According to PBEsol, Ba₂CaO₆W in I4/m, no. 87 (under biaxial strain of +2.4% in the (110) plane) (remark: doubtful) has a reciprocal of the direction-averaged inverse hole effective mass of 4.715 m_e.
According to PBEsol, Cu₂GaInO₄ in P2/m, no. 10 (remark: doubtful) has a reciprocal of the direction-averaged inverse hole effective mass of 1.105 m_e.
At the r2SCAN level, In2Ga2SeTe3 in Fmm2 (-1.5% biaxial strain in the (100) plane) (remark: doubtful: the gap is so narrow that the bands may be inverted) shows a reciprocal of the direction-averaged inverse hole effective mass of 0.302 m_e.
According to PBEsol, ILaO in P4/nmm, no. 129 has a reciprocal of the direction-averaged inverse hole effective mass of 0.654 m_e.
According to RPBE, Ba₃GeTe₄ in Pm3̄m, no. 221 has a reciprocal of the direction-averaged inverse hole effective mass of 0.442 m_e, a polycrystalline shear modulus in the Voigt-Reuss-Hill approximation of 17.04 GPa, a Hill Young's modulus EH of 42.90 GPa, a single-crystal elastic constant C11 of 68.36 GPa and a single-crystal elastic constant C12 of 10.24 GPa.
At the PBEsol level, gamma-O₈P₂Zn₃ shows a reciprocal of the direction-averaged inverse hole effective mass of 2.041 m_e.
According to PBEsol, O₆Pb₂SnZr in Amm2, no. 38 ((100) in-plane biaxial strain of -2.25%, no out-of-plane cell relaxation) has a reciprocal of the direction-averaged inverse hole effective mass of 0.545 m_e and an average in-plane normal stress (+ tensile, − compressive) of -9.070 GPa.
According to r2SCAN+D4, ilmenite-type LiAsO3 in R-3 has a reciprocal of the direction-averaged inverse hole effective mass of 2.843 m_e.
At the PBEsol level, Al₄As₇Ga₄Sb in Pm, no. 6 shows a reciprocal of the direction-averaged inverse hole effective mass of 0.132 m_e.
At the r2SCAN level, AlAs₃In₂ in Pm, no. 6 (+2.4% [100] uniaxial strain, lateral dimensions fixed) shows a reciprocal of the direction-averaged inverse hole effective mass of 0.104 m_e, a ΔE vs. the undeformed cell of 5.227 meV/atom and a uniaxial stress (+ tensile, − compressive) of 2.623 GPa.
At the PBEsol level, forsterite (Mg₂O₄Si) in Pnma, no. 62 shows a reciprocal of the direction-averaged inverse hole effective mass of 2.113 m_e.
At the GLLB-SC level, Ba₂O₆TiZr in Amm2, no. 38 (under biaxial strain of +3% in the (001) plane) (remark: doubtful) shows a reciprocal of the direction-averaged inverse hole effective mass of 1.640 m_e.
At the PBE level, Cl₆Cs₂ScTl in Fm3̄m, no. 225 shows a reciprocal of the direction-averaged inverse hole effective mass of 0.661 m_e.
At the PBE+D3(BJ) level, Al4Se3S in P3m1 (+2.4% biaxial strain in the (0001) plane) shows a reciprocal of the direction-averaged inverse hole effective mass of 0.427 m_e, a ΔE vs. the undeformed cell of 8.980 meV/atom and an average in-plane normal stress (+ tensile, − compressive) of 2.575 GPa.
According to vdW-DF-cx, O₆Si₂Sn in C2, no. 5 (under biaxial strain of -1.6% in the (001) plane) has a reciprocal of the direction-averaged inverse hole effective mass of 2.946 m_e, a ΔE vs. the undeformed cell of 1.760 meV/atom and an average in-plane normal stress (+ tensile, − compressive) of -1.199 GPa.
According to PBEsol, CdGeO₃ in R3̄c, no. 167 (under biaxial strain of +1% in the (0001) plane) has a reciprocal of the direction-averaged inverse hole effective mass of 1.984 m_e, a ΔE vs. the undeformed cell of 2.584 meV/atom and an average in-plane normal stress (+ tensile, − compressive) of 4.264 GPa.
At the PBEsol level, AlLa₂LuO₆ in C2/m, no. 12 (-3.6% [010] uniaxial strain, lateral dimensions fixed) (remark: doubtful) shows a reciprocal of the direction-averaged inverse hole effective mass of 1.250 m_e.
At the PBE level, O₃ScY in P3m1, no. 156 (in the LaScO₃ lattice) (remark: doubtful) shows a reciprocal of the direction-averaged inverse hole effective mass of 1.191 m_e.
At the PBE level, ordered Ga₀.₅Al₀.₅N in Pmn2₁, no. 31 (uniaxial strain ∥ [100]: -1.2%) shows a reciprocal of the direction-averaged inverse hole effective mass of 0.599 m_e, a ΔE vs. the undeformed cell of 1.575 meV/atom and a uniaxial stress (+ tensile, − compressive) of -3.677 GPa.
At the PBE level, ZrTiO4 in P-4m2 (at 10 GPa) (remark: doubtful) shows a reciprocal of the direction-averaged inverse hole effective mass of 1.356 m_e.
According to PBEsol, YCl3 in P63/m (-0.8% uniaxial strain along [0001]) (remark: doubtful) has a reciprocal of the direction-averaged inverse hole effective mass of 1.141 m_e.
At the WC level, a sheet of BiSbTe3 (+0.75% biaxial strain in its plane) shows a reciprocal of the direction-averaged inverse hole effective mass of 0.598 m_e.
According to PBE+D3, InGa3S4 in P3m1 has a reciprocal of the direction-averaged inverse hole effective mass of 0.400 m_e.
At the PBE level, NbO₅V in Pm, no. 6 (under biaxial strain of +1.6% in the (001) plane) shows a reciprocal of the direction-averaged inverse hole effective mass of 2.094 m_e.
According to PBEsol, Pb2ZrSiO6 in P4mm has a reciprocal of the direction-averaged inverse hole effective mass of 0.562 m_e.
At the PBEsol level, GeN₄Si₂ in P2₁/m, no. 11 (under biaxial strain of +1.5% in the (001) plane) shows a reciprocal of the direction-averaged inverse hole effective mass of 1.078 m_e and an average in-plane normal stress (+ tensile, − compressive) of 6.006 GPa.
According to PBEsol, 4H-SZn (under biaxial strain of +0.8% in the (101̄0) plane) has a reciprocal of the direction-averaged inverse hole effective mass of 0.410 m_e, a ΔE vs. the undeformed cell of 0.775 meV/atom and an average in-plane normal stress (+ tensile, − compressive) of 1.151 GPa. Experimentally, unstrained SZn (phase not stated) has a hole mass of 0.58 m_e (300 K, zincblende and wurtzite not distinguished).
At the RPBE level, BaCaO₆Ti₂ in P4mm, no. 99 (remark: doubtful) shows a reciprocal of the direction-averaged inverse hole effective mass of 1.600 m_e.
At the optB88-vdW level, BaF₆Te in Fdd2, no. 43 (uniaxial strain ∥ [010]: -2%) (remark: doubtful) shows a reciprocal of the direction-averaged inverse hole effective mass of 5.611 m_e.
At the PBEsol level, α-Si3N4 in P31c (+0.5% biaxial strain in the (0001) plane) shows a reciprocal of the direction-averaged inverse hole effective mass of 1.364 m_e.
According to r2SCAN, In₂O₈PV in Amm2, no. 38 (under biaxial strain of +1.2% in the (001) plane) has a reciprocal of the direction-averaged inverse hole effective mass of 1.650 m_e, a ΔE vs. the undeformed cell of 2.158 meV/atom and an average in-plane normal stress (+ tensile, − compressive) of 2.495 GPa.
At the PBEsol level, CsCNS in Pnma (-1% biaxial strain in the (001) plane) (remark: doubtful) shows a reciprocal of the direction-averaged inverse hole effective mass of 4.117 m_e.